- loss of H⁺ from the neutral complex [Ge(C$_6$H$_6$O$_7$)(OH)$_2$(H$_2$O)] to give [Ge(C$_6$H$_5$O$_7$)(OH)$_2$(H$_2$O)]⁻ in water, ligand, in any protonation state: citrate: r2SCAN-D4/SMD//B3LYP-D4 with no outer waters and a literature proton hydration energy (remark: the same calculation in ωB97M-V/SMD missed its lab check; the method's mean absolute error on like measurements is 4.0 log units) dissociation constant (pKa, 25 °C) -3.0
- clean Ru(0001) surface, tricarbonyl(trimethylenemethane)ruthenium adsorbed on a full inhibitor layer of trichloro(propyl)silane (bound by Si(nPr)Cl3 → SiC3H7Cl* + 2 Cl*; 1.3 per nm²), less one molecule per cell,, 1.57 nm² cell: optB88-vdW//r2SCAN+rVV10 (remark: not checked against measurements) molecular ΔE$_{ads}$ (negative for binding) -3.07 eV
- dissociation of gaseous Fe(PF$_3$) into Fe and PF$_3$: B2GP-PLYP-D3(BJ)//ωB97X-D3(BJ) (remark: not checked against measurements; a ground state's spin is unsure) 0 K bond dissociation energy 0.09 eV
- adsorbate reaction SiF* + H* ⟶ HF* + Si* on the (110) surface of tungsten: optB88-vdW//rev-vdW-DF2 (remark: the same calculation in rev-vdW-DF2 missed its lab check; a lower path, on which other bonds change too, may exist) E$_{act}$ vs. separately adsorbed reactants 2.63 eV
- decomposition of adsorbed CH$_2$NCH to adsorbed CH$_2$NC and adsorbed H on the nitrogen-terminated (10$\bar{1}$1) face of ε-TaN: r2SCAN+rVV10//rev-vdW-DF2 (remark: the same calculation in rev-vdW-DF2 missed its lab check; the barrier may be too low, as DFT didn't follow the whole path) activation energy from the adsorbed reactant 1.34 eV
- gas-phase ion-pair formation e⁻ + [AlMe2Cl]2 → AlMe2Cl⁺ + AlMe2Cl⁻ + e⁻: PBE0-D3(BJ)//ωB97X-D3(BJ) (remark: not checked against measurements) thermochemical threshold E$_{th}$(0 K) 10.30 eV
- clean Mo(110) surface, surface Mo atom (bonded to 10 Mo, and to O of the adsorbate; 0.1 Å above the adsorbate-free surface's top heavy atom) beside intact adsorbed SiMe3(OEt), coverage 0.89 per nm²: PBEsol ΔSCF on r2SCAN+rVV10 geometries (remark: its lab check passed, but had no case like this) Mo 3d5/2 XPS peak position on a Fermi-referenced binding-energy scale calibrated with one measured line 227.84 eV, XPS chemical shift of Mo 3d5/2 from the substrate component -0.05 eV
- third transition state in the aqueous cleavage of the Si-C bond of Si(CH2SiH3)2(OH)-CH2SiH3 (a cluster model of SiC or SiCO) by acid hydrolysis with H3O⁺, 3 further explicit waters, etchant at 1 mol/L, dissociative path; at this point: H transfer: B3LYP-D4/C-PCM d(Si–C) for the bond to the leaving group 3.907 angstrom, imaginary frequency magnitude 495 cm-1
- fcc Ag, substitutional Li: RPBE (remark: the same calculation in PBEsol missed its lab check) defect relaxation volume -2.5 Å³, formation energy sensitivity to equibiaxial tensile strain in the (111) plane, ∂E$_{form}$/∂ε 13 meV/%, strain derivative of the defect formation energy under uniaxial tension along [100] 2 meV/%
- cubic diamond (C), substitutional Mo, charge -1, 1 unpaired electron: hybrid DFT (HSE06) (remark: rough, as its electronic state depends on the k-points; the force constants are rough) Mo–C bond-stretching stiffness for each of the 4 C atoms closest to Mo 31.3 eV/Å²
- hydroxylated β-Ga$_2$O$_3$(010) bearing 5.8 terminal OH and 5.8 μ-OH per nm², band of the torsion of OH bonded to Ga (the higher in wavenumber of 2 such; 2 modes per cell), 1.4 nm² cell: DFT (PBEsol) (remark: such values missed their lab check in r2SCAN+rVV10) mean harmonic wavenumber weighted by IR intensity 789 cm-1
- surface step Rh(C$_2$H$_4$)(acac)* → Rh(C$_2$H$_4$)* + acac* on the Rh(111) surface, acac: acetylacetonate: harmonic transition-state theory on rev-vdW-DF2 (remark: this method missed its lab check on barriers) 200 °C forward rate constant, log10(k/s⁻¹) 10.1, 300 °C forward rate constant, log10(k/s⁻¹) 10.6, 400 °C forward rate constant, log10(k/s⁻¹) 11.0, log10 of the reverse rate constant in s⁻¹ at 300 °C, per site at unit coverages 10.6